formula	system	functional	remark	result
freestanding (111)-oriented monoclinic Hf<sub>0.5</sub>Zr<sub>0.5</sub>O<sub>2</sub> (P21/c) thin film with a thickness of 5 cation layers	Hf planes alternating with Zr planes, each surface with 4 excess O bound as peroxo species per 49 Å² cell	one-shot HSE06 on r²SCAN+rVV10 orbitals and geometries	not checked against measurements; the k-mesh can miss a band edge	ionisation potential referenced to the higher of the two faces' vacuum levels 8.12 eV; surface ionization potential on the side where the vacuum level lies lower 7.98 eV; χ (face with higher E<sub>vac</sub>) 3.61 eV; electron affinity (EA) on the lower-vacuum-level side 3.47 eV; theoretical band gap E<sub>g</sub> (counting any surface states) 4.51 eV
t-ZrO<sub>2</sub> (110) slab in vacuum (P42/nmc, 6 cation layers)	indexing cell: 3.6 × 3.6 × 5.2 Å, surface substitution: O → 2 F, count on each face: 1 per 26 Å² cell	r²SCAN+rVV10	not checked against measurements; it may have no barrier to the lower form; only metastable; the k-mesh can miss a band edge	ionisation potential referenced to the higher of the two faces' vacuum levels 8.26 eV; surface ionization potential on the side where the vacuum level lies lower 8.21 eV; χ (face with higher E<sub>vac</sub>) 3.89 eV; electron affinity (EA) on the lower-vacuum-level side 3.83 eV; theoretical band gap E<sub>g</sub> (counting any surface states) 4.38 eV
t-HfO<sub>2</sub> (001) slab in vacuum (P42/nmc, 5 cation layers)	3.6 x 3.6 x 5.2 Å reference cell for hkl, uncovered surfaces	r²SCAN+rVV10	the same calculation in HSE06 missed its lab check; it may have no barrier to the lower form; only metastable; the k-mesh can miss a band edge	ionisation potential from the bulk valence band maximum averaged over the two faces 8.28 eV
free-standing (112)-oriented anatase TiO<sub>2</sub> film (I41/amd, 6 cation layers thick)	with 3 adsorbed H<sub>2</sub>O per face in a 29 Å² surface unit cell	r²SCAN+rVV10	the same calculation in HSE06 missed its lab check; some molecules are loosely bound and turn easily; sensitive to the arrangement of H; the k-mesh can miss a band edge	ionisation potential from the bulk valence band maximum averaged over the two faces 7.07 eV